Calculated properties

orthorhombic Sc$_{2}$HfPd$_{3}$Ge$_{3}$ (Amm2, No. 38) by r²SCAN => Hf quadrupolar coupling constant C$_{Q}$ (absolute value) 261 MHz, highest NQR transition frequency for Hf 51.7 MHz
monoclinic Li$_{3}$Lu(BO$_{3}$)$_{2}$ (P2$_{1}$/c, No. 14) by r²SCAN => B quadrupolar coupling constant C$_{Q}$ (absolute value) 2.71 MHz, highest NQR transition frequency for B 1.36 MHz
tetragonal Ti$_{5}$Ge$_{2}$Bi (I4/mcm, No. 140) by r²SCAN => Bi quadrupolar coupling constant C$_{Q}$ (absolute value) 148 MHz, highest NQR transition frequency for Bi 24.7 MHz
ZrMnCuSi2 (I-4m2) by r²SCAN => Mn quadrupolar coupling constant C$_{Q}$ (absolute value) 33.0 MHz, highest NQR transition frequency for Mn 9.50 MHz, copper electric field gradient (V$_{zz}$) 0.66 ×10²¹ V/m², asymmetry parameter η of the Cu EFG tensor 0.75, Cu quadrupolar coupling constant C$_{Q}$ (absolute value) 3.52 MHz, highest NQR transition frequency for Cu 1.92 MHz
rhombohedral Ca$_{2}$LaSbO$_{6}$ (R$\bar{3}$, No. 148) by r²SCAN => La quadrupolar coupling constant C$_{Q}$ (absolute value) 67.6 MHz, highest NQR transition frequency for La 14.5 MHz, antimony electric field gradient (V$_{zz}$) -2.52 ×10²¹ V/m², asymmetry parameter η of the Sb EFG tensor 0.00, Sb quadrupolar coupling constant C$_{Q}$ (absolute value) 33.1 MHz, highest NQR transition frequency for Sb 9.94 MHz
MgGaSn2 (P4/mmm) by r²SCAN => Ga quadrupolar coupling constant C$_{Q}$ (absolute value) 4.62 MHz, highest NQR transition frequency for Ga 2.31 MHz, tin electric field gradient (V$_{zz}$) -6.27 ×10²¹ V/m², asymmetry parameter η of the Sn EFG tensor 0.00
CsLiMoBr6 (C2) by r2SCAN+U+rVV10 => Li quadrupolar coupling constant C$_{Q}$ (absolute value) 0.025 MHz, highest NQR transition frequency for Li 0.013 MHz, molybdenum electric field gradient (V$_{zz}$) -13.5 ×10²¹ V/m², asymmetry parameter η of the Mo EFG tensor 0.09, Mo quadrupolar coupling constant C$_{Q}$ (absolute value) 7.17 MHz, highest NQR transition frequency for Mo 2.15 MHz
rhombohedral bismuth nickelate (R$\bar{3}$, No. 148) by r2SCAN+U => Ni quadrupolar coupling constant C$_{Q}$ (absolute value) 0.242 MHz, highest NQR transition frequency for Ni 0.121 MHz, oxygen electric field gradient (V$_{zz}$) -5.68 ×10²¹ V/m², asymmetry parameter η of the O EFG tensor 0.71, O quadrupolar coupling constant C$_{Q}$ (absolute value) 3.51 MHz, highest NQR transition frequency for O 0.975 MHz
orthorhombic MgInSb (Pnma, No. 62) by r2SCAN+rVV10 => In quadrupolar coupling constant C$_{Q}$ (absolute value) 28.3 MHz, highest NQR transition frequency for In 4.67 MHz, antimony electric field gradient (V$_{zz}$) -9.77 ×10²¹ V/m², asymmetry parameter η of the Sb EFG tensor 0.68, Sb quadrupolar coupling constant C$_{Q}$ (absolute value) 128 MHz, highest NQR transition frequency for Sb 35.8 MHz
tetragonal Ba$_{2}$Rh$_{3}$PdBi$_{4}$ (P$\bar{4}$m2, No. 115) by r2SCAN+rVV10 => Pd quadrupolar coupling constant C$_{Q}$ (absolute value) 66.2 MHz, highest NQR transition frequency for Pd 19.9 MHz
orthorhombic IrZnGa$_{2}$ (Cmcm, No. 63) by r²SCAN => Ga quadrupolar coupling constant C$_{Q}$ (absolute value) 28.8 MHz, highest NQR transition frequency for Ga 14.6 MHz
orthorhombic Ni$_{3}$GeS (Pmc2$_{1}$, No. 26) by r²SCAN => S quadrupolar coupling constant C$_{Q}$ (absolute value) 2.03 MHz, highest NQR transition frequency for S 1.12 MHz